Computed values

bcc Mo bicrystal containing interstitial O at an asymmetric Σ75 boundary, (3 -4 0)∥(2 -11 10), misoriented by 52.2°, site at rank 135 of 142 in descending stability according to a machine-learned interatomic potential, solute atoms per area 0.67 nm⁻²; DFT-PBEsol (remark: not checked against measurements); solute segregation energy with respect to the most stable solute site in bulk Mo (negative for attraction) -0.08 eV